1. Ti3IrGa2 in C2/c, #15: r2SCAN interband part of Im ε(ω) at a photon energy of 3 eV 18, interband part of Im ε(ω) at a photon energy of 5 eV 11
2. Fe4ZnAl5 in Pmmm, #47: r2SCAN ⟨q_Bader⟩(Fe) -1.48 e, ⟨q_Bader⟩(Zn) -0.75 e, ⟨q_Bader⟩(Al) 1.34 e
3. monocalcium aluminate in P21, #4: r2SCAN second-order elastic constant C11 181 GPa, second-order elastic constant C12 72.8 GPa, second-order elastic constant C13 60.9 GPa, second-order elastic constant C22 152 GPa, second-order elastic constant C23 34.4 GPa, second-order elastic constant C33 128 GPa
4. LaAgGa2 in Cmcm: r2SCAN interband part of Im ε(ω) at a photon energy of 0.5 eV 70, interband part of Im ε(ω) at a photon energy of 0.75 eV 38, interband part of Im ε(ω) at a photon energy of 1 eV 28, interband part of Im ε(ω) at a photon energy of 1.25 eV 29, interband part of Im ε(ω) at a photon energy of 1.5 eV 29, interband part of Im ε(ω) at a photon energy of 2 eV 25
5. Ca3Au2In4 in C2/m, #12: r2SCAN second-order elastic constant C46 -5.4 GPa
6. Y2Ni3IrSi4 in P-4m2, #115: r2SCAN shear modulus μ 86.1 GPa, E 219 GPa, Poisson's ratio σ 0.27, ρ_calc 7.29 g/cc, bulk modulus 160 GPa, Ranganathan–Ostoja-Starzewski anisotropy index 0.26
7. C2H9N4O5P in P-1, #2: r2SCAN+rVV10 electron effective mass along the a axis 1.9 m_e
8. YCu3(OH)6Cl3 in P-3m1, #164: HSE06 size of the largest magnetic moment inside any copper atomic sphere 0.77 μ_B